| compound | system | functional | remark | result |
|---|---|---|---|---|
| a free-standing (-101) film of 8 cation layers cut from monoclinic (P21/c) ZrO2 | with 1 × (3 O replaced by 2 N) on each face per 35 Å² cell | r2SCAN on r2SCAN+rVV10 geometries | not checked against measurements | specific surface energy (mean of both faces, relative to the crystal and free NH3 and H2O at 0 K) 3.5 J m-2; energy with respect to the bulk monoclinic (P21/c) phase and isolated NH3 and H2O molecules at 0 K 963.0 meV per cation; reaction energy per 3 O replaced by 2 N in the bare film, consuming NH3 and releasing H2O (negative if favorable) 4.468 eV; size of the vacuum-level shift from one face to the other 0.00 eV |
| a free-standing (010) film of 6 cation layers cut from monoclinic (P21/c) HfO2 | with 1 × (O replaced by NH) on each face per 26 Å² cell | one-shot HSE06 on r2SCAN+rVV10 orbitals and geometries | not checked against measurements | specific surface energy (mean of both faces, relative to the crystal and free NH3 and H2O at 0 K) 2.1 J m-2; energy with respect to the bulk monoclinic (P21/c) phase and isolated NH3 and H2O molecules at 0 K 566.8 meV per cation; E_sub per O replaced by NH (referenced to the clean slab, NH3 consumed, H2O formed, negative if favored) 1.045 eV |
| slab model of the tetragonal Hf0.5Zr0.5O2 (110) surface (P42/nmc, free-standing, 6 cation layers) | indexed with a = 3.6 Å, b = 3.6 Å, c = 5.2 Å, alternating Hf/Zr planes, -1.5% in-plane biaxial strain, unpassivated | r2SCAN+rVV10 | not checked against measurements; it may have no barrier to the lower form; only metastable | specific surface energy (mean of both faces, relative to the equally strained crystal) 2.1 J m-2; E_rel (ref. bulk m-phase, P21/c, at zero strain) 671.7 meV per cation; ΔE above the lowest-energy configuration found for the same film 118 meV per cation; size of the vacuum-level shift from one face to the other 0.01 eV |